ZnSe(110)/MoSe₂(0001) heterojunction
functional: r2SCAN+rVV10 with HSE06 band edges
ΔEv (film relative to the substrate): -0.749 eV
ΔEc (film relative to the substrate): 0.191 eV

perovskite CaSnO₃(100)/SiC(110) [F4̄3m] heterojunction
functional: r2SCAN+rVV10 with HSE06 band edges
ΔEv (film relative to the substrate): -2.41 eV
ΔEc (film relative to the substrate): -0.423 eV